DFT results

M11 run on MgS2SeZn2 (No. 44) finished: calculated energy gap = 8.03 eV
DFT-PBEsol run on Ge3Pd3Ti2W (No. 38) finished: B0 = 187 GPa